Calculated properties

Formula & Space group & Method & Result \\
\hline
Cr6B & P42/nmc & r2SCAN & density 6.63 g/cm³; energy above competing phases 17 meV/atom; cohesive energy 3.98 eV/atom; states at Fermi level 0.24 per eV per atom \\
Ni$_{2}$Rh$_{2}$Zn & I4/mmm, No. 139 & r2SCAN & density 10.31 g/cm³; energy above competing phases 98 meV/atom; cohesive energy 4.41 eV/atom; states at Fermi level 1.29 per eV per atom \\
β-VO(PO4) & Pnma & r2SCAN & bulk modulus 51 GPa \\
SrHI (strontium hydride iodide) & P4/nmm, No. 129 & r2SCAN & shear modulus 12 GPa; Young's modulus 30 GPa \\